DFT results

With dielectric-dependent r²SCAN hybrid on r²SCAN geometries, we obtain for N_C at the C core of the 30° Shockley partial dislocation in SiC (F4̄3m) (Burgers vector 1/6⟨112⟩, line along ⟨110⟩, glide plane (111), core structure: glide set, with its core atoms paired along the line, one defect per 12.3 Å of line) (remark: the same calculation in r2SCAN missed its lab check in Si) a defect–dislocation binding energy at midgap E_F, q = 0 at the core and q = +1 in the bulk, positive for attraction of 1.21 eV.

Calculations on Au interstitial at the perfect screw dislocation in Si (Fd3̄m) (Burgers vector 1/2⟨110⟩, line along ⟨110⟩, core structure: glide set, reconstructed with a double period, one defect per 15.4 Å of line) with DFT-r2SCAN (remark: this method missed its lab check) yield an E_b to the dislocation (q = +1, E_b > 0 attractive) of 2.15 eV, an E_b to the dislocation (q = 0, E_b > 0 attractive) of 2.41 eV and an E_b to the dislocation (q = -1, E_b > 0 attractive) of 2.58 eV.

With DFT-r2SCAN, we obtain for Sn_Ga at the As core of the vacancy-type Frank partial in GaAs (F4̄3m) (partial with b = 1/3⟨111⟩ bounding a (111) stacking fault, ξ ∥ ⟨110⟩, lowest-energy core of those found, 1 defect per 16.0 Å of line length) (remark: this method missed its lab check in Si; includes the potential of a charged line, which depends on the cell) an E_b to the dislocation (q = +1, E_b > 0 attractive) of 0.42 eV.